First-principles data

According to DFT-r2SCAN, the (111) surface of pyrite-type OsS2 (Pa-3) (ending in 3 S over S) has a surface energy σ of 1.8 J m-2.
At the DFT-r2SCAN level, Ba$_{3}$IrO$_{5}$ (No. 71) shows an atomic volume of 17 Å^3/atom.
At the r2SCAN+rVV10 level, the (101) facet of AgGaTe$_{2}$ (No. 115) (terminated by AgGa over Te and, on the other side, terminated by Te over Te and AgGa) shows a mean specific surface energy of 0.54 J m-2 and an average isotropic surface stress (positive = tensile) of 0.5 N/m.
According to DFT-r2SCAN, the (201) surface of Y2CoB10 (Pbam) (ending in 2 B over B) has a work function of 4.3 eV.
At the DFT-r2SCAN level, the (10-10) facet of Ag$_{3}$F$_{4}$ (No. 176) (terminated by Ag over AgF$_{2}$) shows a tensile surface stress τ averaged over in-plane directions of 0.5 N/m.
According to r2SCAN with HSE06 band edges, interstitial Ga in SrGa2O4 (P21) (remark: further charges may be stable) has a (3+/+) CTL above the VBM of 2.76 eV and a (3+/+) CTL below the CBM of 2.04 eV.
According to DFT-HSE06, Li on the Sr site in Sr$_{6}$CaZr(BO$_{3}$)$_{6}$ (No. 148) (remark: further charges may be stable) has an acceptor ionization energy (0/-) of 0.85 eV and a (0/-) CTL below the CBM of 5.23 eV.
At the DFT-HSE06 level, Hf on the In site paired with Mo on the In site in cubic In$_{2}$O$_{3}$ shows a (3+/2+) CTL above the VBM of 1.98 eV and a (3+/2+) CTL below the CBM of 0.62 eV.
According to DFT-HSE06, O on the P site in CaP (No. 189) (4h site at (1/3, 2/3, 0.2)) (remark: further charges may be stable) has a (+/-) CTL above the VBM of 0.13 eV and a (+/-) CTL below the CBM of 0.87 eV.
According to DFT-r2SCAN, the (121) facet of PdSe (No. 84) (terminated by Se over Se and Pd) has a vertical relaxation of surface selenium (negative towards the centre of the slab) of -0.12 angstrom.
According to r2SCAN+rVV10 with HSE06 band edges, a Cs vacancy defect in CsAgCl$_{2}$ (No. 63) (under the most favorable growth conditions for the defect) (remark: further charges may be stable) has an E$_{form}$ at the VBM (q = 0) of 0.90 eV and an E$_{form}$ at the VBM (q = -1) of 1.83 eV.
According to r2SCAN+rVV10 with HSE06 band edges, H at an interstitial site in Ag$_{2}$In$_{2}$SeS$_{3}$ (No. 5) has a (+/0) CTL above the VBM of 1.33 eV and a donor ionization energy (+/0) of 0.02 eV.
At the DFT-r2SCAN level, the (111) facet of α-NaNH$_{2}$ (terminated by H over H and N) shows a vertical relaxation of surface hydrogen (negative towards the centre of the slab) of 0.05 angstrom.
According to r2SCAN+U, the (011) facet of stibivanite-2O (VSb$_{2}$O$_{5}$) (terminated by O over Sb, O and VO) has a calculated surface gap of 2.38 eV.
According to DFT-r2SCAN, Sc on the Hf site paired with Ta on the Hf site in ordered Hf$_{0.5}$Zr$_{0.5}$O$_{2}$ (No. 7) (ordered alloy) has a (+/0) CTL above the VBM of -0.03 eV and an acceptor ionization energy (0/-) of 4.10 eV.
At the DFT-HSE06 level, a N vacancy defect in beta-Ca$_{3}$Al$_{2}$N$_{4}$ (on the 8f position with (x, y, z) = (0.16, 0.07, 0.58)) (remark: further charges may be stable) shows a (3+/2+) CTL above the VBM of 0.47 eV, a (3+/2+) CTL below the CBM of 3.28 eV, a (2+/+) CTL above the VBM of 1.05 eV and a (2+/+) CTL below the CBM of 2.69 eV.
At the DFT-HSE06 level, He hopping between interstitial positions in 4H-SiC (q=0) shows a (0 0 1) in-plane migration barrier of 2.14 eV.
At the DFT-HSE06 level, a H vacancy defect in C$_{6}$H$_{4}$Ag$_{2}$N$_{8}$ (No. 33) (Wyckoff position 4a (0.15, 0.78, 0.26)) shows a (+/0) CTL above the VBM of 0.01 eV, a donor ionization energy (+/0) of 2.83 eV, an acceptor ionization energy (0/-) of 1.33 eV and a (0/-) CTL below the CBM of 1.52 eV.
According to DFT-r2SCAN, the (111) facet of Hg$_{2}$GeO$_{4}$ (No. 70) (terminated by Hg over O, from the bulk band edges) has an ionization potential (IP) of 6.5 eV.
At the r2SCAN with HSE06 band edges level, P on S's site in Hf2N2S (Immm) (in the growth that favours it most) shows an E$_{form}$ at the VBM (q = +1) of 0.54 eV, an E$_{form}$ at the VBM (q = 0) of 1.12 eV and an E$_{form}$ at the VBM (q = -1) of 1.92 eV.
According to DFT-r2SCAN, the (001) surface of NbRhGe (Pnma) (ending in Rh over Ge) has a work function of 4.4 eV.
At the r2SCAN+rVV10 with HSE06 band edges level, Sb on Te's site in Y2Te3 (R-3m) (site 3a at 0 0 0) shows an acceptor ionization energy (0/-) of 0.05 eV and a (0/-) CTL below the CBM of 1.46 eV.
At the DFT-r2SCAN level, the (001) facet of Pd$_{5}$SnP (No. 123) (terminated by a half layer of P over 2 Pd) shows a surface energy σ of 1.3 J m-2.
According to r2SCAN+U, the (100) surface of double perovskite Ba2NiMoO6 (Fm-3m) (ending in half a plane of Ba over O, from the bulk band edges) has an electron affinity of 1.1 eV.